Simulation summary

rhombohedral Sn2Te2Se (space group R-3m), sheet, 2 layers
functional: v2-sregTM
electron work function: 4.82 eV

trigonal InSnSb (space group P3m1)
functional: optB88-vdW
remark: doubtful
density of states within about 0.4 eV of the Fermi energy: 0.473 states/eV per atom